First-principles data

freestanding (111)-oriented HfO2 thin film 5 cation layers thick, cut from the ferroelectric orthorhombic Pca2_1 phase, c-axis polarization, per 45 Å² cell: 1 extra NH2⁻ on the positive side, 1 extra H⁺ on the negative side
functional: r2SCAN+rVV10
remark: not checked against measurements; sensitive to the arrangement of H; the k-mesh can miss a band edge
electron affinity (from the bulk band edge, polarization's positive face): 1.69 eV
electron affinity (from the bulk band edge, polarization's negative face): 1.54 eV

freestanding (011)-oriented ZrO2 thin film 8 cation layers thick, cut from the ferroelectric orthorhombic Pca2_1 phase, polar c direction, ε∥ = +1.5% (biaxial), each 39 Å² cell carrying 1 extra OH⁻ on its positive surface and 1 extra H⁺ on its negative surface
functional: r2SCAN+rVV10
remark: not checked against measurements; sensitive to the arrangement of H; the k-mesh can miss a band edge
electron affinity (from the bulk band edge, polarization's positive face): 2.98 eV
electron affinity (from the bulk band edge, polarization's negative face): 1.59 eV

substrate-free Hf0.5Zr0.5O2 film 4 cation layers thick, cut parallel to the (010) plane of the antipolar Pbca crystal, indices defined for lattice constants 10.0, 5.2, 5.1 Å, hafnium and zirconium occupying alternate planes, nothing adsorbed
functional: r2SCAN+rVV10
remark: not checked against measurements; the k-mesh can miss a band edge
electron affinity (from the bulk band edge, mean of both faces): 4.54 eV

(11-20)-cut slab of B4 (wurtzite, P63mc) GaN with 10 cationic layers and vacuum on both sides, adsorbate density 3 H2O/29 Å² on each face
functional: r2SCAN+rVV10
remark: not checked against measurements; some molecules are loosely bound and turn easily; sensitive to the arrangement of H; the k-mesh can miss a band edge
electron affinity (from the bulk band edge, face with the higher vacuum level): 3.59 eV
electron affinity (from the bulk band edge, face with the lower vacuum level): 3.49 eV

freestanding (001) film of orthorhombic TiO2 (brookite, space group Pbca) with a thickness of 6 cation layers, Miller indices referred to a 9.2 × 5.4 × 5.1 Å cell, clean surface
functional: r2SCAN+rVV10
remark: not checked against measurements; the k-mesh can miss a band edge
electron affinity (from the bulk band edge, mean of both faces): 4.75 eV

freestanding (010)-oriented film of θ-phase Al2O3 (C2/m, 10 cation layers thick), Miller indices referred to a 11.8 × 2.9 × 5.6 Å cell, clean surface
functional: one-shot HSE06 on r2SCAN+rVV10 orbitals and geometries
remark: not checked against measurements; the k-mesh can miss a band edge
electron affinity (from the bulk band edge, mean of both faces): 1.83 eV

(10-10)-cut slab of B4 (wurtzite, P63mc) ZnO with 6 cationic layers and vacuum on both sides, clean surface
functional: one-shot HSE06 on r2SCAN+rVV10 orbitals and geometries
remark: not checked against measurements; the k-mesh can miss a band edge
electron affinity (from the bulk band edge, mean of both faces): 4.74 eV